Calculated properties

[r2SCAN] amorphous In-Ga-O with In:Ga = 1:5, Ga atom (bonded to 5 O; to 6 O without the defect; 3.72 Å from the defect) at interstitial H (charge -1; as H on metal; nearest metals Ga at 1.5 Å, Ga at 2.5 Å, In at 2.5 Å, Ga at 3.0 Å and Ga at 3.2 Å) (remark: not checked against measurements; a learned potential made the glass; usually not the lowest form at this charge; includes a lasting rearrangement of the glass; without the cell's charged background, about 0.2 eV higher per unit of positive charge; with the core hole its sign may differ): initial-state gallium 1s core-electron binding energy minus its mean value in the film without defects = 0.40 eV, initial-state chemical shift of the Ga 1s XPS binding energy from the same atom's defect-free value = 0.09 eV
[r2SCAN] reduced-density amorphous InGaZnO4 (ρ = 5.53 g cm⁻³), Ga atom (bonded to 5 O; 3.36 Å from the defect) at interstitial H (charge -1; as H on metal; nearest metals Zn at 1.6 Å, Zn at 2.0 Å, Zn at 2.6 Å, Ga at 3.1 Å and Ga at 3.2 Å) (remark: not checked against measurements; a learned potential made the glass; usually not the lowest form at this charge; without the cell's charged background, about 0.2 eV higher per unit of positive charge; with the core hole its sign may differ): initial-state gallium 1s core-electron binding energy minus its mean value in the film without defects = -0.25 eV, initial-state chemical shift of the Ga 1s XPS binding energy from the same atom's defect-free value = -0.08 eV
[r2SCAN] non-crystalline Ga2O3, Ga atom (bonded to 5 O; 3.93 Å from the defect) at interstitial H (charge +1; as a hydroxyl; nearest metals Ga at 2.5 Å, Ga at 2.7 Å, Ga at 2.8 Å, Ga at 2.8 Å and Ga at 2.8 Å) (remark: not checked against measurements; a learned potential made the glass; without the cell's charged background, about 0.2 eV higher per unit of positive charge; with the core hole its sign may differ): initial-state gallium 1s core-electron binding energy minus its mean value in the film without defects = 0.56 eV, initial-state chemical shift of the Ga 1s XPS binding energy from the same atom's defect-free value = 0.14 eV
[r2SCAN] a-InGaZnO (In:Ga:Zn = 1:3:2), Ga atom (bonded to 5 O; 3.33 Å from the defect) at interstitial H (charge -1; as H on metal; nearest metals Ga at 1.6 Å, Zn at 1.8 Å, Ga at 3.0 Å, Ga at 3.3 Å and Zn at 3.4 Å) (remark: not checked against measurements; a learned potential made the glass; usually not the lowest form at this charge; without the cell's charged background, about 0.2 eV higher per unit of positive charge; with the core hole its sign may differ): initial-state gallium 1s core-electron binding energy minus its mean value in the film without defects = -0.10 eV, initial-state chemical shift of the Ga 1s XPS binding energy from the same atom's defect-free value = -0.11 eV
[r2SCAN] a-InGaZnO (In:Ga:Zn = 2:1:1), Ga atom (bonded to 5 O; 3.93 Å from the defect) at an O vacancy (charge 0; the missing O was bonded to 2 In, 1 Ga and 1 Zn; nearest metals Zn at 1.4 Å, In at 2.3 Å, In at 2.4 Å, Ga at 2.4 Å and Zn at 3.5 Å) (remark: not checked against measurements; a learned potential made the glass; it may ionize in a larger cell; with the core hole its sign may differ): initial-state gallium 1s core-electron binding energy minus its mean value in the film without defects = 0.10 eV, initial-state chemical shift of the Ga 1s XPS binding energy from the same atom's defect-free value = 0.22 eV
[r2SCAN] a-InGaZnO (In:Ga:Zn = 1:3:6), Ga atom (neighbours O at 1.78, 1.81, 1.87 and 1.92 Å; nearest metal Zn at 2.84 Å), defect-free, melt-quenched sample 2 (remark: not checked against measurements; a learned potential made the glass): initial-state gallium 1s core-electron binding energy minus its mean value in the film without defects = 0.37 eV
[r2SCAN] a-InGaZnO (In:Ga:Zn = 1:1:2), Ga atom (bonded to 4 O; 3.60 Å from the defect) at interstitial H (charge -1; as a hydroxyl; nearest metals Ga at 2.4 Å, In at 2.6 Å, Zn at 2.9 Å, Ga at 3.1 Å and Ga at 3.3 Å) (remark: not checked against measurements; a learned potential made the glass; metals trap two of the electrons, and in HSE06 such forms are almost never as stable as charge +1; includes a lasting rearrangement of the glass; without the cell's charged background, about 0.2 eV higher per unit of positive charge; with the core hole its sign may differ): initial-state gallium 1s core-electron binding energy minus its mean value in the film without defects = 0.46 eV, initial-state chemical shift of the Ga 1s XPS binding energy from the same atom's defect-free value = -0.02 eV
[r2SCAN] amorphous In-Ga-O with In:Ga = 1:2, Ga atom (bonded to 4 O; to 5 O without the defect; 3.70 Å from the defect) at interstitial H (charge -1; as H on metal; nearest metals In at 1.8 Å, Ga at 2.1 Å, Ga at 3.1 Å, Ga at 3.4 Å and Ga at 3.7 Å) (remark: not checked against measurements; a learned potential made the glass; usually not the lowest form at this charge; without the cell's charged background, about 0.2 eV higher per unit of positive charge; with the core hole its sign may differ): initial-state gallium 1s core-electron binding energy minus its mean value in the film without defects = -0.16 eV, initial-state chemical shift of the Ga 1s XPS binding energy from the same atom's defect-free value = -0.02 eV